Ti2Ni-type Mg₂Pd was studied in r²SCAN, where its field gradient Vzz (Pd) equals -5.72 ×10²¹ V/m², its field gradient's asymmetry (Pd) equals 0.00, its quadrupole coupling size (Pd) equals 91.3 MHz and its highest NQR line (Pd) equals 27.4 MHz. Fe2Zn (I41/amd) was studied in r²SCAN, where its mean Bader basin volume (Fe) equals 12.2 Å³ and its mean Bader basin volume (Zn) equals 12.5 Å³.